Compound; Symmetry; System; Theory; Result
PdCoSi2; P21; -; DFT-r2SCAN; average DOS within approximately ±0.2 eV of the Fermi level 0.408 states/eV per atom
Au3AgCu2; P4/mmm, No. 123; on the lattice of Pd3AgCu2; SG4; average DOS within approximately ±0.2 eV of the Fermi level 0.258 states/eV per atom
TiIrPdCu; F-43m, No. 216; -; rMS-RPBEl; "average DOS within approximately ±0.2 eV of the Fermi level 0.311 states/eV per atom; mean magnitude of the group velocity on the Fermi surface 4.094 10⁵ m/s"
orthorhombic nickel germanide; Pnma, No. 62; +1% uniaxial strain along [001]; DFT-PBEsol; "average DOS within approximately ±0.2 eV of the Fermi level 0.312 states/eV per atom; energy relative to the unstrained structure 0.481 meV/atom; σ_uniaxial (tensile > 0) 1.126 GPa"
TaVWRu; P4mm, No. 99; -1.5% uniaxial strain along [110]; MS0; "average DOS within approximately ±0.2 eV of the Fermi level 0.388 states/eV per atom; mean magnitude of the group velocity on the Fermi surface 3.770 10⁵ m/s; energy relative to the unstrained structure 3.217 meV/atom; σ_uniaxial (tensile > 0) -4.557 GPa"
GeSi7C2; R3m, No. 160; -3% biaxial strain in the (0001) plane, other dimensions held; DFT-r2SCAN; "average DOS within approximately ±0.2 eV of the Fermi level 0.108 states/eV per atom; energy relative to the unstrained structure 22.70 meV/atom; mean in-plane stress σ∥ (positive = tensile) -7.468 GPa"
Ag4AuSn; C2, No. 5; -3.6% uniaxial strain along [001]; DFT-r2SCAN; "average DOS within approximately ±0.2 eV of the Fermi level 0.271 states/eV per atom; σ_uniaxial (tensile > 0) -2.329 GPa"
YNi3ZnAl; P2/m, No. 10; on the lattice of CaNi3ZnAl; BLYP; average DOS within approximately ±0.2 eV of the Fermi level 0.703 states/eV per atom